r²SCAN+rVV10 run on Ba4PdAu (C2/c), (001) surface, 12.7 Å film finished: surface formation energy = 0.42 J m-2
DFT-r2SCAN run on Cu2B2S3Se (C2, #5), Pt at the Cu position, 1 out of 8 finished: ΔE_sub = 1.61 eV
DFT-HSE06 run on CsTiTeSe (Cc) finished: net magnetization = 0.25 Bohr magnetons per atom
DFT-r2SCAN run on Sb5Se5S2(100) slab (C2/m, #12), 6.6 Å thick finished: workfunction = 5.05 eV